Computed values

Fe2PtPd (P4/mmm) was studied in DFT-r2SCAN, where its density of states within about 0.2 eV of the Fermi level equals 0.608 states/eV per atom, its mean Fermi velocity equals 4.747 10⁵ m/s, its spin polarisation near the Fermi level equals -60.75 % and its largest spin moment on one atom equals 3.281 μB.
Within rev-vdW-DF2, Ta<sub>3</sub>In (P4/mmm) (biaxial ε<sub>∥</sub> = +1.2%, (100) plane) is found to have a density of states within about 0.2 eV of the Fermi level of 0.562 states/eV per atom, a mean Fermi velocity of 3.614 10⁵ m/s, an energy relative to the unstrained cell of 3.525 meV/atom and a mean in-plane stress, positive in tension of 2.518 GPa.